First-principles data

formula & symmetry & system & theory & mean atomic volume [Å³ per atom] \\
\hline
PbSn$_{4}$Se$_{5}$ & I4/mmm & - & PBE & 28.5 \\
TiSi2TaC4 & P3m1 & +1.6% biaxial strain in the (11-20) plane & PET-OMAD-S (machine-learned potential) & 12.2 \\